ωB97M-V//r2SCAN+rVV10 run on amorphous Si3N4 with 4.3 NH2 and 4.3 NH per nm², carrying the product of N-H* + Ru(C6H6)(chd) → N-Ru(C6H6)(chd·H)*, reaction Ru(C6H6)(chd·H)* + H2 → RuH(C6H6)(chd·H)* + H* (with that H on an atom that held the fragment), 1.16 nm² cell (remark: not checked against measurements; its edge-sharing tetrahedra may be unusually reactive; one patch of a glass that a learned potential made; the precursor's own reaction is doubtful; the slab has a lower form) finished: reaction energy (from the separated reactants to the adsorbed products) = -0.46 eV
r2SCAN+rVV10//rev-vdW-DF2 run on the reaction Ni(dmap)2* + H* → Ni(dmap)* + Hdmap* on Ni-terminated δ-Ni2Si(100) (axes b < a < c), Hdmap: 1-dimethylamino-2-propanol, dmap: 1-dimethylamino-2-propoxide (remark: this method puts whole depositions too far uphill) finished: reaction energy (each species adsorbed separately) = -1.26 eV